First-principles data

Crystal & Symmetry & Case & Theory & Remark & Result \\
\hline
near-interfacial O_i defect in the SiO$_2$-on-4H-SiC(1-100) structure & - & 0.1 Å into the amorphous SiO2 from interface 2, bonded to 3 Si at charge +2, bonded to 2 Si at charge -2 & HISS & one site in one model; its rebonding leaves an atom further out short of a bond; its depth differs with its charge; the same calculation in HSE06 missed its lab check & effective correlation energy U_eff at charge state -1 -0.49 eV \\
HfO$_2$(-111) (monoclinic, fluorinated, 18.3 F/nm²) & - & one impact of a neutral 25 eV Kr atom, incident along the normal, on a line that passes 1.14 Å from F 1.0 Å above the top and 1.30 Å from Hf 0.5 Å below the top, slab at 0 K & r²SCAN molecular dynamics & not checked against measurements; one trajectory, not a mean & number of bonds of the slab remaining broken among retained atoms, after relaxation 1; new-bond count of the slab between retained atoms, after relaxing 0.00 \\
tetragonal Nb$_4$N$_3$ & No. 139 & Bi diffusing by the vacancy mechanism, on Nb's site, paired with a vacancy of Nb & r2SCAN & not checked against measurements; the host rearranges differently round the pair and the lone vacancy & E$_b$(solute–vacancy), with E$_b$ > 0 for attraction 2.05 eV \\
rutile titania & - & point defect Ru$_{Ti}$, charge -1, spin 1/2, about D2h symmetry, nucleus: Ru with 6 O at 2.00 to 2.05 Å, part of the defect and with the most spin & HSE06 & not checked against measurements & ¹⁰¹Ru quadrupole coupling constant C$_Q$ -143 MHz; quadrupolar asymmetry parameter η$_Q$ 0.46 \\
amorphous In-Ga-Zn-O (In:Ga:Zn = 2:1:3) & - & Ga atom (bonded to 4 O; 3.43 Å from the defect) at interstitial H (charge -1; as H on metal; nearest metals Ga at 1.6 Å, Zn at 1.9 Å, Zn at 3.1 Å, In at 3.2 Å and In at 3.3 Å) & r2SCAN & such values missed their lab check; a learned potential made the glass; usually not the lowest form at this charge; includes a lasting rearrangement of the glass & ⁷¹Ga QCC (C_Q) 7.8 MHz; η$_Q$ 0.41 \\
hfac* + H$_2$O* → Hhfac* + OH* on Rh(100) & - & Hhfac: hexafluoroacetylacetone (enol), hfac: hexafluoroacetylacetonate & RPBE//rev-vdW-DF2 & a lower minimum lies just before the saddle & ΔE‡ from the separately adsorbed reactants 0.22 eV \\
V_Ga close to the coherent Al$_{0.25}$Ga$_{0.75}$N/GaN(0001) heterointerface, Al$_{0.25}$Ga$_{0.75}$N strained to GaN & - & 1.6 Å into the GaN from interface 2, the N face, (000-1), of GaN against Al0.25Ga0.75N, at a site bonded to 4 N & HSE06 & one site in one model; this method missed its lab check & one third of the trace of the 14N hyperfine tensor A, atom with the most spin, charge state -2 38.5 MHz \\
the reaction cyclo[CCH2CH2CHCHCHCH2CH]* → cyclo[CCH2CH2CCHCH2CHCH]* + H* on Ir(100) & - & - & rev-vdW-DF2 & this method missed its lab check & activation energy from the adsorbed reactant 0.35 eV \\
the reaction CH3OH* → CH3O* + H* on Al/Ru-terminated RuAl(110) & - & - & rev-vdW-DF2 & this method missed its lab check & activation energy from the adsorbed reactant 0.53 eV; saddle-point energy with respect to the gaseous reactant -0.16 eV \\
amorphous In-Ga-Zn-O (In:Ga:Zn = 2:1:1) & - & In atom (neighbours O at 2.16, 2.18, 2.22, 2.24 and 2.37 Å; H at 1.77 Å; nearest metal Ga at 2.89 Å; 1.77 Å from the defect) at interstitial H (charge -1; as H on metal; nearest metals In at 1.8 Å, In at 2.7 Å, Zn at 2.8 Å, Zn at 2.9 Å and Zn at 3.5 Å) & LAK ΔSCF on r²SCAN geometries & not checked against measurements; a learned potential made the glass; usually not the lowest form at this charge; without the cell's charged background, about 0.2 eV higher per unit of positive charge & In 3d core-level shift (CLS) from the mean In binding energy in the pristine film -0.10 eV \\
gaseous Mg(NHMe)(NEtMe) & - & name: (ethylmethylamido)(methylamido)magnesium & ωB97X-D3(BJ) & - & E$_{ZPE}$ 4.441 eV \\
rhombohedral lithium metatantalate (LiTaO$_3$) & No. 161 & (10-11) cleavage, LiNbO3-type structure, a corrugated cut whose sides interlock by 0.60 Å, with O outermost on both sides & r2SCAN & this cut was chosen for its relaxed work, and a flat one may break fewer bonds & decohesion energy without relaxation at a separation of 0.15 Å beyond the equilibrium interplanar spacing 0.133 J/m²; decohesion energy without relaxation at a separation of 0.3 Å beyond the equilibrium interplanar spacing 0.467 J/m²; decohesion energy without relaxation at a separation of 0.45 Å beyond the equilibrium interplanar spacing 0.922 J/m²; decohesion energy without relaxation at a separation of 0.6 Å beyond the equilibrium interplanar spacing 1.436 J/m²; decohesion energy without relaxation at a separation of 0.66 Å beyond the equilibrium interplanar spacing 1.648 J/m²; decohesion energy without relaxation at a separation of 0.8 Å beyond the equilibrium interplanar spacing 2.139 J/m² \\
clean (111) surface of palladium & - & surface Pd atom (bonded to H and 9 Pd, and to Si of the adsorbate; 0.1 Å above the adsorbate-free surface's top heavy atom; one of 4 alike) beside reacted Si2H6 (split into 2 × SiH (on Pd) and 4 × H (on Pd)), coverage 0.95 per nm² & r²SCAN on r²SCAN+rVV10 geometries & other products may be lower & Q$_{Bader}$ of Pd (ground state) -0.31 e; final-state Bader charge of Pd, including the core-hole charge -0.03 e; initial-state Pd 3d5/2 CLS range over like atoms (max − min) 0.10 eV \\
pristine α-Al$_2$O$_3$(0001) & - & etch step COF2(g) → COF (on 1 Al and 1 O) + F (on 1 Al), with the surface's Al-Al, Al-O and Al-O parted (COF2 breaking its C-F bond), 1.37 nm² cell & transition-state theory on RPBE//r²SCAN+rVV10 & not checked against measurements; a higher saddle may lie on the way; a lower path may exist & log₁₀[r(1 Torr, 250 °C)/s⁻¹] for reaction from the gas phase (r per free site) -2.2; log₁₀[r(1 Torr, 600 °C)/s⁻¹] for reaction from the gas phase (r per free site) -0.7; log10(k/s⁻¹) for barrier crossing from the adsorbed state at 25 °C 2.4; log10(k/s⁻¹) for barrier crossing from the adsorbed state at 250 °C 6.6; log10(k/s⁻¹) for barrier crossing from the adsorbed state at 600 °C 8.9 \\
one Ne atom on free-standing graphene with a 16-atom hole (four rings, fused as in pyrene) whose 10 rim atoms are replaced by O & - & - & HSE06-D3(BJ) on r²SCAN+rVV10 geometries & r2SCAN+rVV10 missed its lab check on the few such cases measured & ΔE$_{ads}$ in the physisorption well (negative when bound) -0.030 eV \\
amorphous In-Ga-Zn oxide (In:Ga:Zn = 2:1:2) & - & O atom (bonded to 3 In and 1 Zn; 3.47 Å from the defect) at an O vacancy (charge 0; the missing O was bonded to 1 Ga and 3 Zn; nearest metals Zn at 1.2 Å, Ga at 1.9 Å, Zn at 2.3 Å, Zn at 2.6 Å and Zn at 3.6 Å) & LAK on r²SCAN geometries & such values missed their lab check; a learned potential made the glass & NQCC C_Q for ¹⁷O -1.79 MHz \\